Computed values

[LAK with a full core hole on r2SCAN geometries] reduced-density amorphous InGaZnO4 (ρ = 4.75 g cm⁻³), O atom (neighbours Ga at 1.88 Å (which has 4 O), Ga at 2.03 Å (5 O), In at 2.22 Å (5 O), In at 2.27 Å (5 O)), defect-free, quenched sample 3, 1 eV broadening, energy scale calibrated to ZnO's measured peak (remark: such values missed their lab check; a learned potential made the glass): position of the 5th of 5 absorption peaks at the O K edge = 544.0 eV